DFT results

compound; symmetry; method; remark; top zone-centre optical mode [cm⁻¹]
AlTiN2; P4/mmm; PET-OMAD-S (machine-learned potential); without LO-TO splitting; 602
germanium disulphide-II; -; GGA-PBEsol; without LO-TO splitting; 396